Computed values

Tl₃Al (P6̄m2), under 2 GPa pressure by PBE → lattice parameter a 3.366 Å, lattice constant c 10.80 Å, calculated density 10.03 g/cc, average nearest-neighbor distance 3.163 Å, min. Tl–1NN distance 3.095 Å, longest Tl–neighbour distance in the first coordination sphere 3.567 Å